DFT results

| Compound | Symmetry | Case | Theory | Remark | Result |
|---|---|---|---|---|---|
| Eu2PBr | R-3m, no. 166 | +2% uniaxial strain along [11-20] | r²SCAN | doubtful: the average over energy may be far from the value at the Fermi level itself, and can even change the other way | density of states within about 0.2 eV of the Fermi level 1.939 states/eV per atom |
| Ti-Co-Cu-Al compound TiCo3CuAl | Amm2, no. 38 | - | PBEsol | - | density of states within about 0.2 eV of the Fermi level 0.971 states/eV per atom; spin polarisation near the Fermi level -39.38 %; largest spin moment on one atom 0.946 μB |
| Sn4GeSi3 | P3m1, no. 156 | at 3 GPa | PBEsol | - | density of states within about 0.2 eV of the Fermi level 0.280 states/eV per atom |
| MnCo2Pt4Ni | P2/m | - | r²SCAN | - | density of states within about 0.2 eV of the Fermi level 0.702 states/eV per atom; spin polarisation near the Fermi level -48.13 %; largest spin moment on one atom 3.818 μB |
| Ca-Cd compound CaCd | Pnma, no. 62 | - | TPSS | - | density of states within about 0.2 eV of the Fermi level 0.827 states/eV per atom |
| Sr2RhCdN | P4/mmm | +2% uniaxial strain along [001], other dimensions held | LDA | - | density of states within about 0.2 eV of the Fermi level 0.405 states/eV per atom; energy relative to the unstrained cell 7.549 meV/atom; uniaxial stress, positive in tension 5.334 GPa |
| AgSbTe2 | Cmmm, no. 65 | - | r²SCAN | - | density of states within about 0.2 eV of the Fermi level 0.393 states/eV per atom; mean Fermi velocity 7.939 10⁵ m/s |
| Hf3ScSb2 | P-4m2 | - | PBEsol | - | density of states within about 0.2 eV of the Fermi level 0.772 states/eV per atom |
| Zr3Se2Te4 | P-3m1, no. 164 | -0.75% biaxial strain in the (0001) plane | r²SCAN+D3(BJ) | - | density of states within about 0.2 eV of the Fermi level 0.250 states/eV per atom; energy relative to the unstrained cell 1.087 meV/atom; mean in-plane stress, positive in tension -0.708 GPa |
| Nb-Ir compound NbIr | P4/mmm, no. 123 | - | LDA | - | density of states within about 0.2 eV of the Fermi level 0.822 states/eV per atom; mean Fermi velocity 6.152 10⁵ m/s |
| ε-Cu3Sn | Pmmn | - | PBEsol | - | density of states within about 0.2 eV of the Fermi level 0.266 states/eV per atom |
| TaSn2Se4Te2 | P3m1, no. 156 | - | SCAN+rVV10 | - | density of states within about 0.2 eV of the Fermi level 0.511 states/eV per atom |
| Al3S4 | C2/m | - | LDA | - | density of states within about 0.2 eV of the Fermi level 0.182 states/eV per atom |
| In-Bi compound InBi | P4/nmm, no. 129 | -3.6% biaxial strain in the (100) plane, other dimensions held | r²SCAN+D3(BJ) | doubtful | density of states within about 0.2 eV of the Fermi level 0.214 states/eV per atom; mean Fermi velocity 6.799 10⁵ m/s |
| Rb3CrTe4 (rubidium chromium telluride) | I-43m, no. 217 | - | LDA | - | density of states within about 0.2 eV of the Fermi level 0.515 states/eV per atom; spin polarisation near the Fermi level 99.88 %; largest spin moment on one atom 1.222 μB |
| W2TaSe6 (tungsten tantalum selenide) | Cm, no. 8 | - | rev-vdW-DF2 | - | density of states within about 0.2 eV of the Fermi level 0.401 states/eV per atom |
| Ta3Mo2Rh | P4/mmm | - | PBEsol | - | density of states within about 0.2 eV of the Fermi level 0.658 states/eV per atom |
| Ca-Pt-Pd compound CaPtPd2 | P4/mmm, no. 123 | - | LDA | - | density of states within about 0.2 eV of the Fermi level 0.924 states/eV per atom; mean Fermi velocity 3.329 10⁵ m/s |
| Rb-Cd-Bi compound RbCd4Bi3 | P4/mmm, no. 123 | - | TM | - | density of states within about 0.2 eV of the Fermi level 0.164 states/eV per atom |
| Pb2BeZnSe4 (lead beryllium zinc selenide) | Pmmm, no. 47 | - | PBEsol | - | density of states within about 0.2 eV of the Fermi level 0.269 states/eV per atom |
| PtNO2F6 | Cmmm, no. 65 | at 4 GPa | r²SCAN+D3(BJ) | - | density of states within about 0.2 eV of the Fermi level 0.515 states/eV per atom; spin polarisation near the Fermi level -93.20 %; largest spin moment on one atom 0.465 μB |
| Co3Al2B2 | Cmmm | - | LDA | - | density of states within about 0.2 eV of the Fermi level 0.647 states/eV per atom |
| BeCu4S5 (beryllium copper sulfide) | R3m, no. 160 | -0.5% biaxial strain in the (11-20) plane | PBEsol | - | density of states within about 0.2 eV of the Fermi level 0.626 states/eV per atom; energy relative to the unstrained cell 0.412 meV/atom; mean in-plane stress, positive in tension -0.663 GPa |
| NiSi (nickel silicide) | Pmmn, no. 59 | +1.12% shear strain between [001] and [010] | WC | - | density of states within about 0.2 eV of the Fermi level 0.280 states/eV per atom; mean Fermi velocity 5.854 10⁵ m/s; energy relative to the unstrained cell 0.554 meV/atom; shear stress 1.396 GPa |